Calculated properties

Si(111) whose top-layer Si atoms each carry one H, etch step (*Si)SiCl3 + Cl(g) → *Si• + SiCl4(g) (Cl• breaking the last Si-Si back bond), surface unit cell of 1.15 nm² | RPBE//r2SCAN+rVV10 (remark: not checked against measurements; without the halogen atom's spin-orbit coupling) | adsorption energy before reaction (negative if bound): -0.23 eV | reaction energy ΔE = E(separated products) − E(separated reactants): -2.09 eV | ΔE from separated reactants to adsorbed products, prior to desorption: -1.88 eV
β-Si₃N₄(0001) surface with 6.0 OH groups and 6.0 NH groups per nm², etch step (*N)2(*NH)Si(OH) + H2O(g) → (*N)2Si(OH)2···*NH2 (H2O adding across the Si-N back bond (to *NH), with a neighbouring group of the surface as the proton's relay), 1.50 nm² supercell | RPBE//r2SCAN+rVV10 (remark: not checked against measurements; the surface is metastable, as it has a lower form) | reactant adsorption energy (negative if bound): -0.23 eV | ΔE (separated reactants → product): 1.66 eV
H-precovered AlN(0001), reaction site excepted, reaction NH3(g) + Cl* → NH2* + HCl(g) (exchange with a surface group; the molecule's H atom bonds to the surface group's Cl atom, and the rest of the molecule stays on the surface) at a surface Al atom, 0.75 ML H coverage, H on an adjacent Al, 1.00 nm² surface cell | RPBE//r2SCAN+rVV10 (remark: not checked against measurements) | adsorption energy before reaction (negative if bound): -2.00 eV | net reaction energy including product desorption, from separated reactants to separated products: 0.17 eV
α-cristobalite SiO₂(101) surface with a single-silanol density of 4.9 nm⁻², reaction O-H* + SiMe3(NHSiMe3) → O-SiMe3* + SiMe3(NH2) (first ligand exchange), surface cell area 1.63 nm² | ωB97M-V//r2SCAN+rVV10 (remark: not checked against measurements) | adsorption energy before reaction (negative if bound): -0.92 eV | net reaction energy including product desorption, from separated reactants to separated products: -0.74 eV | reaction energy for the lowest-energy site found, between separated reactants and separated products: -0.84 eV | energy of the adsorbed products relative to the separated reactants, before desorption: -1.30 eV | desorption energy of the gas-phase product: 0.57 eV
fluorinated (1̄11) facet of m-HfO₂ carrying 18.3 F per square nanometre, ligand transfer F* + SiHCl(CH3)2 → Cl* + SiHF(CH3)2, which hands Cl to a top Hf atom (originally bonded to 5 F and 3 O), surface unit cell of 1.31 nm² | HSE06-D3(BJ)//r2SCAN+rVV10 (remark: not checked against measurements; the starting site has a lower form; the surface is metastable, as it has a lower form) | adsorption energy before reaction (negative if bound): -0.80 eV | ΔE from separated reactants to adsorbed products, prior to desorption: 0.40 eV
(100)-oriented Si₀.₅Ge₀.₅ with a 2×1 surface whose dimer atoms each carry one Cl, etch step (*Ge)2(*SiCl)GeCl + Cl2(g) → (*Ge)2GeCl2 + *SiCl2 (Cl2 breaking the Ge-Si dimer bond), initial d(Ge–Cl) = 2.16 Å, d(Ge–Ge) = 2.44 and 2.45 Å, d(Ge–Si) = 2.47 Å at the reacting Ge, 2.47 Å bond cleaved, 1.22 nm² supercell | rev-vdW-DF2//r2SCAN+rVV10 (remark: not checked against measurements; one random arrangement of the alloy) | reactant adsorption energy (negative if bound): -0.21 eV | ΔE (separated reactants → product): -1.67 eV | net energy change from non-interacting reactants to product at the preferred site among those tested: -1.77 eV